Calculated properties

Compound & Symmetry & Functional & Theoretical band gap [eV] & measured \\
\hline
triclinic (NH₄)₂PO₂NH₂S & P1̄ & r2SCAN+rVV10 & 4.4 & - \\
CsKAu4P2 & I-4m2 & hybrid DFT (HSE06) & 1.2 & - \\
β-CsSnBr₃ & - & hybrid DFT (HSE06) & 0.9 & - \\
triclinic Mn₃Fe₂V(PO₄)₆ & P1 & r2SCAN+U & 0.6 & - \\
cubic Ba₄Cu₆F₁₉ & I23 & hybrid DFT (HSE06) & 0.0 & - \\
rhombohedral Mn₂(PO₄)₃ & R3̄ & hybrid DFT (HSE06) & 0.3 & - \\
rhombohedral SrCa₂LaAu₄ & R3̄m & DFT (r2SCAN) & 0.0 & - \\
monoclinic CaPd₃Si₂ & C2/m & hybrid DFT (HSE06) & 0.0 & - \\
orthorhombic Ba₄AgAuO₆ & Cmcm & hybrid DFT (HSE06) & 3.1 & - \\
K2LaAtO6 & Fm-3m & hybrid DFT (HSE06) & 2.4 & - \\
hexagonal Y₃Sc₂Ge₃ & P6₃/mcm & DFT (r2SCAN) & 0.0 & - \\
trigonal NiAlIrO₆ & P3̄1c & r2SCAN+U & 0.0 & - \\
monoclinic Sr₃Al₂Sb₄ & C2/c & hybrid DFT (HSE06) & 1.1 & - \\
SrPd2GeSi & I4mm & hybrid DFT (HSE06) & 0.0 & - \\
C7H3FIN & P-1 & r2SCAN+rVV10 & 3.2 & - \\
zinc-blende ZnSe & F-43m & hybrid DFT (HSE06) & 2.4 & band gap = 2.67 eV (300 K, direct) \\
monoclinic C₅H₁₂F₅N₂P & Cc & hybrid DFT (HSE06) & 4.9 & - \\
tetragonal Pt & I4/mmm & hybrid DFT (HSE06) & 0.0 & Pt (phase not stated): band gap = 0 eV (a metal, no gap) \\
cubic Ag₂PdSn & F4̄3m & hybrid DFT (HSE06) & 0.0 & - \\
tetragonal Rb₃ZnF₇ & P4/mbm & DFT (r2SCAN) & 0.0 & - \\
tetragonal AgCu₃O₄ & P4₂/m & hybrid DFT (HSE06) & 1.4 & - \\
triclinic NiPt₂Cu₄ & P1 & DFT (r2SCAN) & 0.0 & - \\
monoclinic Cs₃LaPu₂Se₆ & C2/m & r2SCAN+rVV10 & 0.9 & - \\
monoclinic Sr₂N₂F & C2/c & hybrid DFT (HSE06) & 0.8 & - \\